the gas-phase ion-pair formation e⁻ + SnF3(OH) → SnF3⁺ + OH⁻ + e⁻ | PBE0-D3(BJ)//ωB97X-D3(BJ) (remark: not checked against measurements) | thermochemical threshold at 0 K 12.06 eV